At the r²SCAN+rVV10 level, layered hexagonal (held flat) Al0.83Sc0.17N with O on 6.25% of the anion sites and compensating vacancies on 2.08% of the cation sites (stress-free, one quasi-random Al39Sc8N45O3 cell) shows a volume per cation site of 20.53 Å³ and a c/a ratio of 1.251.
At the r²SCAN+rVV10 level, Gd-substituted polar orthorhombic ZrO2 with Gd on 6.25% of cation sites and 1.56% of the O sites vacant to compensate it (coherent with the (001) plane of the polar phase at +3% biaxial strain, in its own most stable orientation, one SQS supercell (Zr30Gd2O63)) shows a volume per cation site of 35.56 Å³ and a mean in-plane stress (positive if tensile) of 8.3 GPa.
At the r²SCAN+rVV10 level, Mg-substituted polar orthorhombic Hf0.5Zr0.5O2 with Mg on 3.12% of cation sites and 1.56% of the O sites vacant to compensate it ((111)-oriented film at -2% biaxial strain, single Zr16Hf15MgO63 special quasirandom structure, lowest unconstrained polarization-switching path found for 32 formula units) shows a volume per cation site (at the transition state) of 33.03 Å³ and a theoretical band gap (at the transition state) of 4.20 eV.
According to r²SCAN+rVV10, P42/nmc tetragonal ZrO2, Mg on 9.38% of cation sites, compensating O vacancies on 4.69% of O sites (fully relaxed Zr29Mg3O61 supercell, one special quasi-random structure) has a volume per cation site of 33.00 Å³.
According to r²SCAN+rVV10, O-deficient t-HfO2 (P42/nmc) with 3.12% of O sites vacant and uncompensated (lattice-matched to the (111) plane of the polar phase at -2% biaxial strain, in its own lowest-energy orientation, Hf32O62 supercell) (remark: the tetragonal cell is distorted, and is tetragonal only on average) has a volume per cation site of 33.70 Å³ and a mean in-plane stress (positive if tensile) of 2.4 GPa.
According to r²SCAN+rVV10, polar orthorhombic (Pca21) HfO2 with Gd on 12.5% of the cation sites, Ge on 6.25% of the cation sites and compensating vacancies on 3.12% of the O sites (stress-free, one quasi-random Hf26Gd4Ge2O62 cell, uniform polarization reversal with oxygen crossing the cation planes, through Pbcm) (remark: includes an atom's hop to another site; 4f levels left out) has a volume per cation site (at the transition state) of 33.21 Å³ and a theoretical band gap (at the transition state) of 3.42 eV.
According to r²SCAN+rVV10, strontium- and titanium-codoped wurtzite AlN, with 8.33% and 8.33% of cation sites occupied, respectively (fully relaxed Al40Sr4Ti4N48 supercell, one special quasi-random structure) has a volume per cation site of 22.34 Å³, a c/a ratio of 1.586 and a mean internal parameter u of 0.3843.
At the r²SCAN+rVV10 level, ZnO:Mg (16.7 cat%), layered hexagonal structure with the layers fixed flat (wz (0001) in-plane lattice, ε∥ = 0%, 1 SQS, Zn40Mg8O48) shows a volume per cation site of 21.57 Å³, a c/a ratio of 1.476 and a mean in-plane stress (positive if tensile) of -20.8 GPa.
According to r²SCAN+rVV10, layered hexagonal (held flat) Al0.67Sc0.33N with Y on 8.33% of the cation sites (stress-free, one quasi-random Al28Sc16Y4N48 cell) has a volume per cation site of 23.04 Å³ and a c/a ratio of 1.255.
At the r²SCAN+rVV10 level, wurtzite GaN with 4.17% B on the cation sublattice (Ga46B2N48 SQS (one configuration), (0001) film strained biaxially by -3%, homogeneous +P to -P or reverse switching through the layered hexagonal structure) shows a volume per cation site (at the transition state) of 23.90 Å³, a c/a ratio (at the transition state) of 1.934 and a theoretical band gap (at the transition state) of 2.09 eV.
According to r²SCAN+rVV10, Al:ZrO2 in the antipolar Pbca phase, 6.25 cation% Al, with compensating V_O on 1.56% of O sites (coherent with the (001) plane of the polar phase at 0% biaxial strain, in its own most stable orientation, one SQS supercell (Zr30Al2O63)) has a volume per cation site of 33.27 Å³ and a mean in-plane stress (positive if tensile) of -0.2 GPa.
According to r²SCAN+rVV10, t-phase HfO2 (space group P42/nmc) with 6.25 cation% Sc and 6.25 cation% Nb (fully relaxed Hf28Sc2Nb2O64 supercell, one special quasi-random structure) has a volume per cation site of 33.03 Å³.
According to r²SCAN+rVV10, polar orthorhombic (Pca21) ZrO2 with Ta on 12.5% of the cation sites and compensating vacancies on 3.12% of the cation sites (stress-free, one quasi-random Zr27Ta4O64 cell) has a volume per cation site of 33.47 Å³ and a mean polar displacement of the anions from their fluorite sites of 0.288 Å.
At the r²SCAN+rVV10 level, Pca21-phase Hf0.5Zr0.5O2 doped with 6.25% Ga and 6.25% Sc (cation-site basis) and containing 3.12% compensating O vacancies (O-site basis) (fully relaxed Hf14Zr14Ga2Sc2O62 supercell, one special quasi-random structure) (remark: a more distorted form of the stress-free polar phase is lower) shows a volume per cation site of 33.41 Å³ and a mean polar displacement of the anions from their fluorite sites of 0.205 Å.
At the r²SCAN+rVV10 level, polar orthorhombic (Pca21) HfO2 with La on 6.25% of the cation sites and Nb on 6.25% of the cation sites (stress-free, one quasi-random Hf28La2Nb2O64 cell, uniform polarization reversal through the tetragonal structure) (remark: the tetragonal structure is distorted) shows a volume per cation site (at the transition state) of 34.00 Å³ and a theoretical band gap (at the transition state) of 3.70 eV.
According to r²SCAN+rVV10, polar o-Hf0.5Zr0.5O2 co-doped on the cation sublattice with Y (3.12%) and Ta (3.12%) (fully relaxed, one Hf15Zr15YTaO64 SQS, uniform shift-across (SA) switching path through Pbcm, O passing through the cation planes) has a volume per cation site (at the transition state) of 32.76 Å³ and a theoretical band gap (at the transition state) of 4.27 eV.
According to r²SCAN+rVV10, the tetragonal polymorph of ZrO2 (P42/nmc) (epitaxially strained to the (111) plane of the polar phase at +2% biaxial strain, in its own lowest-energy orientation) has a volume per cation site of 34.27 Å³ and a mean in-plane stress (positive if tensile) of 4.4 GPa.
According to r²SCAN+rVV10, P42/nmc tetragonal ZrO2, Sr on 3.12% of cation sites, compensating O vacancies on 1.56% of O sites (coherent with the (111) plane of the polar phase at -2% biaxial strain, in its own most stable orientation, one SQS supercell (Zr31SrO63)) has a volume per cation site of 33.74 Å³ and a mean in-plane stress (positive if tensile) of -2.2 GPa.
At the r²SCAN+rVV10 level, Ga0.75Sc0.25N:B (8.33 cat%), layered hexagonal structure with the layers fixed flat (fully relaxed Ga32Sc12B4N48 supercell, one special quasi-random structure) shows a volume per cation site of 22.77 Å³ and a c/a ratio of 1.421.
At the r²SCAN+rVV10 level, non-polar orthorhombic (Pbcn) Hf0.5Zr0.5O2 with Zn on 3.12% of the cation sites and compensating vacancies on 1.56% of the O sites (stress-free, one quasi-random Zr16Hf15ZnO63 cell) shows a volume per cation site of 36.37 Å³.
At the r²SCAN+rVV10 level, Y-substituted GaN in the rocksalt structure (Y cation-site fraction 4.17%) (fully relaxed Ga46Y2N48 supercell, one special quasi-random structure) shows a volume per cation site of 19.14 Å³.
According to r²SCAN+rVV10, wurtzite ZnO with Mg on 50% of the cation sites (stress-free, one quasi-random Zn24Mg24O48 cell, lowest unconstrained path found for polarization reversal in 48 formula units) has a volume per cation site (at the transition state) of 22.71 Å³, a c/a ratio (at the transition state) of 1.370 and a theoretical band gap (at the transition state) of 2.52 eV.
At the r²SCAN+rVV10 level, Sc-substituted polar orthorhombic ZrO2 with Sc on 6.25% of cation sites and 1.56% of the O sites vacant to compensate it (coherent with the (001) plane of the polar phase at -1% biaxial strain, in its own most stable orientation, one SQS supercell (Zr30Sc2O63)) shows a volume per cation site of 33.44 Å³ and a mean in-plane stress (positive if tensile) of -4.6 GPa.
According to r²SCAN+rVV10, ZrO2 in the tetragonal P42/nmc structure with Al replacing 3.12% of the cations and F replacing 1.56% of the anions (fully relaxed Zr31AlO63F supercell, one special quasi-random structure) has a volume per cation site of 33.50 Å³.